Calculated properties

When tetragonal Au$_{9}$AgCr$_{2}$ (P4/mmm, no. 123) is calculated with r²SCAN, the magnetic moment per atom is 0.76 μB/atom.

When monoclinic PuTl$_{2}$Br$_{2}$Cl$_{4}$ (C2/m, no. 12) is calculated with r2SCAN+U, the electric field gradient V$_{zz}$ at Cl is 3.26 ×10²¹ V/m², the asymmetry parameter of the electric field gradient at Cl is 0.08, the modulus of the chlorine nuclear quadrupole coupling e²Qq/h is 6.44 MHz and the maximum chlorine nuclear quadrupole resonance (NQR) frequency is 3.22 MHz.

When orthorhombic NpMgBa$_{2}$S$_{5}$ (Cmc2$_{1}$, no. 36) is calculated with r2SCAN+rVV10 shifted to the HSE06 gap, the refractive index n$_{a}$ at 589 nm is 2.42, the real part of the refractive index for E ∥ b at 589 nm is 2.45 and the index of refraction along c at a wavelength of 589 nm is 2.29.

We ran r²SCAN on trigonal SnGaRbF$_{6}$ (P3, no. 143) and found that its volume is 16.3 A^3/atom.

We ran r²SCAN on rhombohedral CdPd$_{4}$Sc$_{3}$ (R-3m, no. 166) and found that its interband part of Im ε(ω) at a photon energy of 0.5 eV is 92, its interband part of Im ε(ω) at a photon energy of 0.75 eV is 34, its interband part of Im ε(ω) at a photon energy of 1 eV is 18, its interband part of Im ε(ω) at a photon energy of 1.25 eV is 9.9, its interband part of Im ε(ω) at a photon energy of 1.5 eV is 7.1 and its interband part of Im ε(ω) at a photon energy of 2 eV is 5.8.

When orthorhombic MnLiPO$_{4}$ (Pnma, no. 62) is calculated with r2SCAN+U, the calculated band gap is 4.30 eV.

We ran r2SCAN shifted to the HSE06 gap on Y3InO6 (Cmc21) and found that its refractive index n$_{a}$ at 589 nm is 1.97, its real part of the refractive index for E ∥ b at 589 nm is 2.00 and its index of refraction along c at a wavelength of 589 nm is 2.05.

When rhombohedral Ir$_{4}$ZrHf$_{2}$Mg (R-3m, no. 166) is calculated with r²SCAN, the density of states at the Fermi energy including spin-orbit interaction is 0.66 per eV per atom and the E$_{coh}$ with spin-orbit coupling is 6.49 eV atom⁻¹.

We ran r²SCAN on tetragonal RhFe$_{4}$ (I4/m, no. 87) and found that its free-carrier plasma frequency is 5.49 eV, its RMS Fermi velocity is 5.69 ×10⁵ m/s, its product of resistivity and mean free path is 11.5 ×10⁻¹⁶ Ω m², its smallest principal plasma frequency is 5.42 eV, its maximum plasma frequency is 5.52 eV and its ρ × λ (best axis) is 10.3 ×10⁻¹⁶ Ω m².

When orthorhombic PtIrMoTa (Pmmm, no. 47) is calculated with r²SCAN (remark: metallic, and in good metals electrons carry most of the heat), the κ$_{e}$ (Wiedemann–Franz, 300 K) is 82 W/m-K, the Pugh's ratio B/G is 1.83, the longitudinal elastic wave velocity (v$_{l}$) is 5.38 km s⁻¹, the shear-wave speed c$_{s}$ is 3.03 km s⁻¹, the v$_{m}$ is 3.37 km s⁻¹, the Debye temperature (Θ$_{D}$) is 403 K and the κ$_{ph}$,min is 1.0 W/m-K.

When Cs2SnH4F10 (P21/c) is calculated with r²SCAN, the E_above_hull is 0.0 meV atom⁻¹, the energy of cohesion is 3.73 eV atom⁻¹, the crystallographic density D$_{x}$ is 3.69 g/cm3 and the energy of formation including the spin-orbit interaction is -2.392 eV atom⁻¹.

When CrRu3 (P63/mmc) is calculated with r²SCAN, the free-carrier plasma frequency is 5.02 eV, the RMS Fermi velocity is 4.05 ×10⁵ m/s, the product of resistivity and mean free path is 9.34 ×10⁻¹⁶ Ω m², the smallest principal plasma frequency is 4.64 eV, the maximum plasma frequency is 5.70 eV and the ρ × λ (best axis) is 6.90 ×10⁻¹⁶ Ω m².

We ran r²SCAN on Ba4Ir3Ag (Pm) and found that its average volume of barium atoms by Bader partitioning is 29.4 Å^3, its average volume of iridium atoms by Bader partitioning is 33.4 Å^3 and its average volume of silver atoms by Bader partitioning is 29.6 Å^3.

We ran r²SCAN on monoclinic In$_{5}$Y$_{3}$S$_{12}$ (P2$_{1}$/m, no. 11) and found that its bulk modulus B$_{0}$ is 64 GPa.

When RbMgAlCl6 (P-31c) is calculated with r2SCAN+rVV10, the average volume of rubidium atoms by Bader partitioning is 28.3 Å^3, the average volume of magnesium atoms by Bader partitioning is 5.4 Å^3, the average volume of aluminum atoms by Bader partitioning is 4.2 Å^3 and the average volume of chlorine atoms by Bader partitioning is 31.4 Å^3.

When trigonal Pt$_{7}$IrRh$_{4}$ (P-3m1, no. 164) is calculated with r²SCAN, the elastic constant C$_{11}$ is 420 GPa, the elastic constant C$_{12}$ is 230 GPa, the elastic constant C$_{13}$ is 202 GPa, the elastic constant C$_{33}$ is 447 GPa, the elastic constant C$_{44}$ is 98.1 GPa and the elastic constant C$_{14}$ is 20.3 GPa.